Computed values

polar orthorhombic (Pca21) Hf0.5Zr0.5O2, (011) film at 0% biaxial strain, one quasi-random Hf16Zr16O64 cell; r2SCAN+rVV10; effective coordination number of hafnium 6.8; average length of bonds to Hf 2.134 Å; effective coordination number of zirconium 6.8; average length of bonds to Zr 2.146 Å; effective coordination number of oxygen 3.4; average length of bonds to O 2.138 Å
an O vacancy with added H near the interface of amorphous HfO2 on amorphous In2O3, 0.6 Å into the amorphous In2O3 from interface 1; DFT-HSE06 (remark: one site in one model; the passivant doesn't stay bonded at the defect); M_tot (spin) for charge state +3 0.00 Bohr magnetons; H–O bond length, the shortest bond of the H atom, in charge state +3 0.978 Å; partial charge of the hydrogen atom from intrinsic atomic orbitals, charge state +3 0.39 e
hydroxylated α-Al2O3(0001), with 15.3 bridging OH per nm², band of the Si-Cl stretch of Cl bonded to Si (mixed with the motion of the slab's own bonds; one mode per cell) at the reacting site after the step O-H* + SiH2Cl2 → O-SiH2Cl* + HCl, 1.4 nm² cell; DFT-PBEsol (remark: not checked against measurements; the product may have lower forms; less sure, as it couples to atoms that were held; rough, from few k-points); IIR per cell (in-plane, x + y) 220 km/mol
Nb,N-codoped polar orthorhombic HfO2 (Pca2₁) with Nb on 3.12% of cation sites and N on 1.56% of anion sites, stress-free, one quasi-random Hf31NbO63N cell, uniform polarization reversal through the tetragonal structure; DFT-r2SCAN (remark: the same calculation in r2SCAN+rVV10 missed its lab check; real films switch at far lower fields); intrinsic switching field from the maximum slope of the energy path, forward 19.1 MV/cm; homogeneous-switching coercive field from the path's steepest slope, backward 20.0 MV/cm
rhodium silicide (P2_13), Si_Rh antisite paired with an Rh interstitial, lowest such form found; PBEsol + dilute-defect thermodynamics with r2SCAN vibrations (remark: not checked against measurements); log10 ceq (per lattice site) at 400 °C, stoichiometric composition -35.7; base-10 logarithm of the equilibrium number of defects per lattice site at 400 °C in off-stoichiometric material with 0.2 at.% excess rhodium -41.0; base-10 logarithm of the equilibrium number of defects per lattice site at 400 °C in off-stoichiometric material with 0.2 at.% excess silicon -28.9
InGaZnO4 (amorphous), Zn atom (bonded to 4 O; 3.76 Å from the defect) at an O vacancy holding two H (charge +2; as one H on metal and a hydroxyl; the missing O was bonded to 3 In and 1 Ga; nearest metals In at 2.1 Å, In at 2.2 Å, Ga at 2.3 Å, In at 2.4 Å and Ga at 3.4 Å); DFT-r2SCAN (remark: not checked against measurements; a learned potential made the glass; without the cell's charged background, about 0.2 eV higher per unit of positive charge; with the core hole its sign may differ); Zn 1s BE shift (initial state only) vs. mean Zn BE of the defect-free film -0.16 eV; defect-induced initial-state shift in the Zn 1s binding energy of the same atom -0.08 eV
adlayer of IrCp on Al/Ir-terminated IrAl(110), 1.79 nm² cell; rev-vdW-DF2; Φ at 2.2 adsorbates per nm² 3.63 eV; average net Bader charge on each adsorbate at 2.2 nm^-2 -0.23 e; Φ at 2.8 adsorbates per nm² 3.66 eV; average net Bader charge on each adsorbate at 2.8 nm^-2 -0.51 e; Φ at 3.4 adsorbates per nm² 3.62 eV; average net Bader charge on each adsorbate at 3.4 nm^-2 -0.58 e
dissociation of adsorbed CH3CH(CH2)CH3 into adsorbed CH3CH(CH)CH3 and H on the Al/Ni-terminated NiAl(110) surface; r2SCAN+rVV10//rev-vdW-DF2 (remark: the same calculation in rev-vdW-DF2 missed its lab check); activation energy (Ea) relative to the adsorbed reactant state 0.68 eV
the 180° domain wall on (31-40) in wurtzite BN, an IDB* with a kink every 3½ cells, whose step moves those kinks, at +2% biaxial strain across the polar axis; HSE06 on r2SCAN+rVV10 geometries (remark: not checked against measurements); domain-wall energy 829.5 mJ/m²; domain-wall motion barrier per unit wall area 470.0 mJ/m²
the reaction Ti(N(CH3)2)4* → Ti(N(CH3)2)3* + N(CH3)2* on Si-terminated C54-TiSi2(111) precovered with 17.6 Ti per nm², 1.82 nm² cell; harmonic transition-state theory on rev-vdW-DF2 (remark: this method missed its lab check on clean surfaces' barriers; the program warned about an electronic state; the barrier may be too high, as the path starts above the reactants' lowest state; may be too fast, as any rise to the separated fragments isn't counted); log₁₀ of the forward rate constant kf (s⁻¹) at 200 °C 8.8; log₁₀ of the forward rate constant kf (s⁻¹) at 300 °C 9.3; log₁₀ of the forward rate constant kf (s⁻¹) at 400 °C 9.7
t-HfO2 (110) slab in vacuum (P42/nmc, 6 cation layers), indexed on a 3.6 × 3.6 × 5.2 Å cell, with 2 HCl taken up on each face per 26 Å² cell; LDA on r2SCAN+rVV10 geometries (remark: not checked against measurements); bulk energy of the parent phase with respect to monoclinic P21/c bulk 114.6 meV per cation
hydroxylated (010) surface of β-Ga2O3 with terminal and bridging OH densities of 5.8 and 5.8 nm⁻² respectively, band of the O-H stretch of OH bonded to Ga (4 modes per cell), 1.4 nm² cell; r2SCAN+rVV10 (remark: not checked against measurements; noisy force constants); IR intensity per cell from the dynamic dipole normal to the surface 61 km/mol
bare Ru(0001), band of the C-H stretch of CH bonded to two C and Ru (the lower in wavenumber of 2 such; 2 modes per cell) at the reacting site after the step aniline → NHPh* + H* (aniline dissociates at a bond to H), 1.0 nm² cell; DFT-PBEsol (remark: such values missed their lab check in r2SCAN+rVV10; the product may have lower forms); intensity-weighted ⟨ν̃_harm⟩ 2964 cm⁻¹
isolated slab with 8 metal-atom layers built from bulk P21/c Hf0.5Zr0.5O2 in the (011) orientation, Hf and Zr in alternate planes, with 4 H2O taken up on each face per 38 Å² cell; PBEsol on r2SCAN+rVV10 geometries (remark: the same calculation in r2SCAN+rVV10 missed its lab check); surface energy γ (mean of both faces, relative to the crystal and free H2O at 0 K) -0.59 J/m²; reaction energy per H2O taken up by the bare film (negative if exothermic) -1.263 eV
gaseous CoO(OH)2, name: dihydroxooxocobalt; B2GP-PLYP-D3(BJ)//ωB97X-D3(BJ) (remark: not checked against measurements); adiabatic IE with rearrangement upon ionization 9.33 eV; vertical EA 2.91 eV; electron affinity E(optimized neutral) − E(optimized anion) 3.43 eV; VDE (anion) 3.99 eV
boron carbide (Cm), chromium at an interstitial site (Cr_i); DFT-r2SCAN; Q_Bader(Cr), q = +3 1.21 e; Q_Bader(Cr), q = +2 1.12 e; Q_Bader(Cr), q = 0 0.86 e; Q_Bader(Cr), q = -2 0.75 e
clean W(110) surface, reaction Mo(CO)6 → Mo(CO)5* + CO* at a full inhibitor layer of pyrrole (bound by pyrrole → C4H4N* + ½ H2; 4.7 per nm²), less one molecule per cell,, 1.48 nm² cell, gas at 10 Pa; transition-state theory on rev-vdW-DF2//r2SCAN+rVV10 (remark: not checked against measurements; from a constrained structure, not a true saddle; the product can fall back, so it assumes a further step that takes 1 s; with estimated vibrations); log10 of the net rate per site in s⁻¹ at 150 °C, ignoring competing reactions 0.1; log10 of the net rate per site in s⁻¹ at 250 °C, ignoring competing reactions -1.3; log10 of the net rate per site in s⁻¹ at 350 °C, ignoring competing reactions -3.5
nickel monosilicide (Pnma), manganese-on-nickel substitution (Mn_Ni); DFT-r2SCAN (remark: not checked against measurements); E_f − E_f,min for Mn sites, Ni-rich limit bounded by zero native defect formation energy 1.14 eV; E_f − E_f,min for Mn sites, Si-rich limit bounded by zero native defect formation energy 0.00 eV; E_f − E_f,min for Mn sites at mid-range chemical potentials 0.00 eV
amorphous mixed oxide of indium, gallium and zinc in the atomic proportions 1:3:2, Zn atom (bonded to 5 O; 3.43 Å from the defect) at interstitial H (charge -1; as H on metal; nearest metals Ga at 1.6 Å, Zn at 1.8 Å, Ga at 3.0 Å, Ga at 3.3 Å and Zn at 3.4 Å); DFT-r2SCAN (remark: not checked against measurements; a learned potential made the glass; usually not the lowest form at this charge; without the cell's charged background, about 0.2 eV higher per unit of positive charge; with the core hole its sign may differ); Zn 1s BE shift (initial state only) vs. mean Zn BE of the defect-free film -0.19 eV; defect-induced initial-state shift in the Zn 1s binding energy of the same atom -0.07 eV
the aqueous cleavage of the Si-Si bond of SiH2(SiH3)-SiH3 (a cluster model of silicon) by HF, 3 further explicit waters, etchant at 1 mol/L, direct path with no adduct; r2SCAN-D4/SMD//B3LYP-D4 (remark: this method missed its lab check); Gibbs free energy of the reactant complex relative to the separated reactants at 25 °C 28.3 kJ/mol; Gibbs free energy of the transition state (Si–F formation, Si–Si cleavage and 3 H transfers) relative to the separated reactants at 25 °C 103.5 kJ/mol; relative free energy of the product complex (PC) at 25 °C, with the sum of the isolated reactants set to zero -33.4 kJ/mol
amorphous SiO2 with 4.1 OH per nm², reaction C2H5O* + H2O → EtOH + OH* at a full inhibitor layer of ethanol (bound by EtOH + OH* → C2H5O* + H2O; 3.4 per nm²), 1.45 nm² cell; r2SCAN+rVV10 (remark: this method missed its lab check on layers' densities and losses; one patch of a glass that a learned potential made; the slab has a lower form); ΔE, separated reactants → adsorbed products -0.46 eV; reaction energy from the separated reactants to the separated products 0.12 eV; E_des of the gaseous product 0.59 eV
SiH3CH3* on Si-terminated IrSi(011) (setting with b < a < c); rev-vdW-DF2 (remark: this method missed its lab check); adsorption energy E_ads (negative = bound) -0.39 eV; E_form (ref. CH4(g), SiH4(g), H2(g)) -0.14 eV
gas-phase electron-impact dissociative ionization SF3Cl + e⁻ → Cl⁺ + SF3 + 2e⁻; r2SCAN-D4//ωB97X-D3(BJ) (remark: not checked against measurements); thermochemical reaction threshold ΔE(0 K) 15.40 eV
the reaction SiHCl3* → SiCl3* + H* on Ni-terminated δ-Ni2Si(100) (axes b < a < c); r2SCAN+rVV10//rev-vdW-DF2 (remark: not checked against measurements); ΔE_rxn (species adsorbed separately) -0.22 eV